B3LYP-D4/C-PCM with no outer waters predicts that the aqueous species BiCl$_{2}$(H$_{2}$O)$_{6}$⁺ (triangular dodecahedron, spin multiplicity 1) has a d(Bi–Cl) of 2.640 Å, a r$_{min}$(Bi–O$_{water}$) of 2.549 Å and a longest Bi–O(aqua) distance of 2.729 Å.